DFT results

a-InGaZnO4 at a low density of 5.24 g/cm³, Ga atom (with a share of the trapped electrons; neighbours O at 1.89, 1.97 and 2.03 Å; nearest metal Zn at 2.46 Å; 2.71 Å from the defect) at interstitial H (charge -1; as a hydroxyl; nearest metals In at 2.6 Å, In at 2.6 Å, Ga at 2.7 Å, Ga at 2.8 Å and In at 2.8 Å); DFT-r2SCAN (remark: such values missed their lab check; a learned potential made the glass; metals trap two of the electrons, and in HSE06 such forms are almost never as stable as charge +1); quadrupole coupling C_Q of ⁷¹Ga: -30.7 MHz; field-gradient asymmetry η: 0.45
amorphous Ga2O3 (a-Ga2O3), Ga atom (bonded to 6 O; to 5 O without the defect; 3.84 Å from the defect) at an O vacancy holding one H (charge -1; as H on metal; the missing O was bonded to 3 Ga; nearest metals Ga at 1.7 Å, Ga at 1.9 Å, Ga at 2.2 Å, Ga at 2.7 Å and Ga at 3.2 Å); LAK on r2SCAN geometries (remark: such values missed their lab check; a learned potential made the glass; metals trap two of the electrons, and in HSE06 such forms are almost never as stable as charge +1); quadrupole coupling C_Q of ⁷¹Ga: 29.0 MHz
amorphous indium gallium oxide with an atomic In:Ga ratio of 1:5, Ga atom (bonded to 6 O; 3.63 Å from the defect) at an O vacancy holding one H (charge +1; as H on metal; the missing O was bonded to 1 In and 3 Ga; nearest metals Ga at 2.0 Å, In at 2.3 Å, Ga at 2.4 Å, Ga at 2.9 Å and In at 3.6 Å); LAK on r2SCAN geometries (remark: such values missed their lab check; a learned potential made the glass); quadrupole coupling C_Q of ⁷¹Ga: 12.8 MHz